We ran r2SCAN+rVV10 on the (11-20) surface of Pb2CdSTe2 [P-3m1] (13.0 Å film) (remark: doubtful: the cells may differ in a second way, such as a distortion that only some of them made, so their differences needn't come from the stated change) and found that its E_vac − E_CBM is 3.95 eV.
When the (100) face of tetragonal PdRh2 [I4/mmm, No. 139] (5.4 Å thick) is calculated with r2SCAN meta-GGA, the electronic DOS in a window of about ±0.2 eV centered on the Fermi energy is 1.966 states/eV per atom.
When tetragonal Er2Mg [I4/mmm, No. 139] is calculated with HISS, the magnetic moment is 1.72 Bohr magnetons per atom.
We ran DFT-LDA on the (0001) surface of Ti3W4 [R-3m] (6.3 Å film) (remark: doubtful: it includes the strain energy of another functional's geometry) and found that its specific surface energy is 3.52 J/m^2.
We ran r2SCAN+rVV10 on trigonal Ga2PSb [P3m1, No. 156] and found that its theoretical bandgap is 0.00 eV.
When orthorhombic AlGa2P3 [C222, No. 21] is calculated with HSE06 hybrid DFT, the E_form is -0.58 eV/atom.
When the (0001) face of hexagonal InPd3 [P63/mmc, No. 194] (6.8 Å thick) is calculated with rev-vdW-DF2, the theoretical bandgap is 0.00 eV.
We ran HSE12 on Pt5NiAl9 [P3m1] and found that its electronic DOS in a window of about ±0.4 eV centered on the Fermi energy is 0.157 states/eV per atom.